DD-PBE0 gives a neutral Zr self-interstitial in Ba3ZrTi2O9 (Amm2, #38) (30-atom cell) a calculated widest gap near the Fermi level of 3.004 eV and a calculated gap between filled and empty levels of 0.000 eV.

HSE12s predicts that Ta2Nb3Te4 (Cm) (remark: doubtful: the cell and its end members may not have kept one structure) has an energy of mixing from Nb5Te4 and Ta5Te4 in the I4/m structure of 8.741 meV/atom.

DFT (r2SCAN) predicts that Ru2IrRhCo3 (Pm, #6) (remark: doubtful: it includes the strain energy of another functional's geometry) has an energy of mixing from Ru2Rh2Co3 and Ru2Ir2Co3 in the R3m structure of -2.570 meV/atom.

PET-OMat-S (machine-learned potential) predicts that the V7Cr(100) surface (I4/mmm, #139) (10.4 Å film) has a surface energy of 2.46 J/m².

WC predicts that ordered AgGaS0.5Se1.5 (C2, #5) (remark: doubtful: it includes the strain energy of another functional's geometry) has a formation energy of -0.43 eV per atom.

MACE-MPA-0 (machine-learned potential) predicts that Ti4WMn5 (P4/mmm, #123) (remark: without LO-TO splitting) has a highest zone-center phonon frequency of 287 cm⁻¹.

HLE16 gives substitutional Cd on the Si site (site 3 of 7) in 21R-SiC (R3m, #160) (14.3% Cd) a calculated widest gap near the Fermi level of 0.877 eV and a calculated gap between filled and empty levels of 0.000 eV. Experimentally, undoped SiC (21R, R3m) has a band gap of 2.86 eV (exciton energy gap, at 4.2 or 6 K).

PET-OMAD-S (machine-learned potential) gives BaY4In5 (P4/mmm, #123) a formation energy of -0.52 eV per atom.

DFT-PBEsol predicts that substitutional Hg on the In site in Y4Zn3In (R-3m, #166) (1 in 4) has a density of states within about 0.4 eV of the Fermi level of 0.834 states/eV per atom.

SCAN+rVV10 gives a (001) film of Mg2Pd2Ga3 (about 12 Å thick (on the ordered crystal's own axes)) a density of states within about 0.2 eV of the Fermi level of 0.328 states/eV per atom.

DFT (r2SCAN) predicts that the neutral H interstitial in Ba6RhSb2 (P31m, #157) (27-atom cell, from the pure elements) (remark: doubtful: it includes the strain energy of another functional's geometry) has a formation energy of -0.76 eV.

r2SCAN+rVV10+SOC gives the (100) surface of CaY3Zr2N6 (C2/m) (14.2 Å film) a work function of 2.60 eV.